Crystal & Symmetry & Functional & Result \\
\hline
Sr₂Ga₂Ge₃ & Cmcm & r2SCAN & density of states at the Fermi energy 0.34 per eV per atom \\
Cs3Rb2TlBr6 & C2/m & r2SCAN+rVV10 & avg. Bader charge (Cs) 0.83 e; avg. Bader charge (Rb) 0.84 e; avg. Bader charge (Tl) 0.68 e; avg. Bader charge (Br) -0.81 e \\